Simulation summary

[HSE06+BSE] SiN2 in Pa-3: 589 nm refractive index with excitonic contributions included = 2.346
[HSE06+BSE] CaBaSe2 in P6_3/mmc, no. 194, on the lattice of BaCaS2: 589 nm refractive index with excitonic contributions included = 2.672
[HSE06+BSE] HfO2 in P4_2/nmc, no. 137, +1.8% shear strain between [001] and [110]: 589 nm refractive index with excitonic contributions included = 2.248 [measured: unstrained HfO2 (phase not stated): refractive index 2.08 (at 600 nm, 298 K)]
[HSE06+BSE] MgS in P6_3mc, no. 186, started as P63mc: 589 nm refractive index with excitonic contributions included = 2.265 [measured: MgS (Fm-3m): refractive index 2.271 (at 589 nm, 298 K)]
[G0W0+BSE] Hf4Sr3BaO12 in P4/mmm, no. 123, on the lattice of BaSr3Ti4O12: 589 nm refractive index with excitonic contributions included = 2.029
[HSE06+BSE] LaCsO2 in R3m, no. 160: 589 nm refractive index with excitonic contributions included = 2.096
[HSE06+BSE] β-Ga2O3 in C2/m, no. 12: 589 nm refractive index with excitonic contributions included = 1.977 [measured: refractive index 1.88 (single crystal, at 980 nm, higher of two values)]
[HSE06+BSE] MgLi2Br4 in Cmmm, no. 65, +1.5% shear strain between [100] and [001]: 589 nm refractive index with excitonic contributions included = 2.027
[HSE06+BSE] zinc-blende BeSe in F-43m, no. 216, -0.5% biaxial strain in the (001) plane: 589 nm refractive index with excitonic contributions included = 2.637
[HSE06+BSE] NaLi3Te2 in P-4m2: 589 nm refractive index with excitonic contributions included = 2.611
[HSE06+BSE] Zn2CdMgS4 in P-42m, no. 111, -2% biaxial strain in the (001) plane: 589 nm refractive index with excitonic contributions included = 2.566
[G0W0+BSE] Na3BrI2 in I4/mmm: 589 nm refractive index with excitonic contributions included = 1.856